Calculated properties

orthorhombic Sr4Zn3Ga [Pmm2] | rVV10 | mean density of states in a window of roughly ±0.2 eV centred on E_F: 0.861 states/eV per atom
tetragonal Cr3Pt4 [I4/mmm] | LDA | mean density of states in a window of roughly ±0.2 eV centred on E_F: 1.038 states/eV per atom
orthorhombic TiMn2B4 [Immm] | MS-PBEl (remark: doubtful: it includes the strain energy of another functional's geometry) | ΔE_f: -0.68 eV atom⁻¹
NbP2 [C2/m], -3% biaxial strain in the (010) plane, other dimensions held | SG4 | E(ε) − E(0): 45.60 meV atom⁻¹ | average in-plane stress (σ_xx + σ_yy)/2 (tensile > 0): -16.39 GPa
SrZnBiSb [I4/mmm] | r2SCAN+SOC (remark: doubtful: it includes the strain energy of another functional's geometry) | ΔE_f: -0.63 eV atom⁻¹
trigonal SrGaSiH [P3m1], +2.4% biaxial strain in (10-10), no Poisson relaxation | HSE (remark: without LO-TO splitting) | highest phonon wavenumber at q = 0 (without LO–TO splitting): 1120 1/cm
monoclinic RhCuZn4 [C2/m] | r²SCAN | θ_D^el: 303.8 K
Mg6MnO8 [Fm-3m] | vdW-DF-C09 (remark: doubtful) | electron effective mass: 2.98 m_0